DFT results

Calculations on tetragonal YZr₂Au (P4mm) with MACE-MPA-0 (machine-learned potential) yield a lowest optical phonon at the zone centre (negative if imaginary) of 72.67 cm⁻¹.

With PBEsol, we obtain for Ag3TaS3Se (R3m) a lowest optical phonon at the zone centre (negative if imaginary) of 46.33 cm⁻¹, a mean electronic relative permittivity of 5.255, a mean lattice thermal conductivity at 300 K of 2.988 W/(m K), a lattice thermal conductivity across the c axis at 300 K of 2.916 W/(m K), a lattice thermal conductivity along the c axis at 300 K of 3.133 W/(m K) and a mean lattice thermal conductivity at 300 K with a single isotope of each element of 2.998 W/(m K).

Calculations on GaAl3N3As (P3m1) (-1.6% biaxial strain in the (0001) plane) with HSE06 yield a lowest optical phonon at the zone centre (negative if imaginary) of 60.32 cm⁻¹.

Calculations on rhombohedral Ga₅Al₂SbAs₆ (R3m) (+3% uniaxial strain along [11-20], other dimensions held) with r2SCAN yield a lowest optical phonon at the zone centre (negative if imaginary) of 33.70 cm⁻¹.

With r²SCAN+D3(BJ), we obtain for CsNaZnO2 (C2/c) a lowest optical phonon at the zone centre (negative if imaginary) of 58.51 cm⁻¹, a mean electronic relative permittivity of 3.500 and a long-wavelength refractive index (mean over directions) of 1.871.

Calculations on BeCd2ZnTe4 (R3m) with PBE0+SOC yield a lowest optical phonon at the zone centre (negative if imaginary) of 28.36 cm⁻¹.

With PET-OMat-S (machine-learned potential), we obtain for In4B3Sb3As4 (R3m) a lowest optical phonon at the zone centre (negative if imaginary) of -39.29 cm⁻¹.

Calculations on AsSeCl (P3m1) with r²SCAN+D3(BJ) yield a lowest optical phonon at the zone centre (negative if imaginary) of 92.16 cm⁻¹.

Calculations on tetragonal BaCo₂Si₂ (I4/mmm) with PET-OMat-S (machine-learned potential) yield a lowest optical phonon at the zone centre (negative if imaginary) of 110.3 cm⁻¹.

With PBEsol, we obtain for tetragonal MgNb₂Ni₃ (P4/mmm) (-1.6% biaxial strain in the (001) plane) a lowest optical phonon at the zone centre (negative if imaginary) of 97.35 cm⁻¹.

Calculations on tetragonal LuNa₂GaS₄ (I-4) (on the lattice of LuAg2GaS4) with PET-OMat-S (machine-learned potential) yield a lowest optical phonon at the zone centre (negative if imaginary) of 45.47 cm⁻¹.

Calculations on SrCa3Mg6Ga2 (R3m) with PBEsol yield a lowest optical phonon at the zone centre (negative if imaginary) of 63.15 cm⁻¹.

With PBEsol, we obtain for tetragonal RuRh₄Al₅ (P4/mmm) a lowest optical phonon at the zone centre (negative if imaginary) of 80.70 cm⁻¹.

With PBEsol, we obtain for cubic potassium tantalum oxide (+1% uniaxial strain along [110]) a lowest optical phonon at the zone centre (negative if imaginary) of 48.88 cm⁻¹.

Calculations on Y4AsBiSb2 (Cmmm) with r2SCAN yield a lowest optical phonon at the zone centre (negative if imaginary) of 66.11 cm⁻¹.

Calculations on tetragonal Pb₄CGe₃ (P-4m2) with r2SCAN yield a lowest optical phonon at the zone centre (negative if imaginary) of 27.67 cm⁻¹.